First-principles data

AM05 run on ReMoO6, two-dimensional crystal (remark: doubtful) finished: E_vac − EF = 6.4 eV
HSE06 hybrid DFT run on rock-salt ZnO (space group Fm-3m) finished: computed band gap = 2.7 eV; vs lab value: ZnO (P63mc): band gap = 3.2 eV (300 K)